DFT results

P diffusion within the Σ5 symmetric tilt grain boundary with (310) boundary plane and [001] tilt axis in fcc Rh was studied in DFT (PBEsol) (remark: the same calculation in r2SCAN missed its lab check), where its segregation energy from its most stable site in bulk Rh (negative if bound) equals -1.75 eV.